When 2H-AsIn (under uniaxial strain of +0.8% in the [0001] direction) is calculated with vdW-DF2, the energy relative to the unstrained cell is 0.422 meV/atom and the uniaxial stress, positive in tension is 0.573 GPa.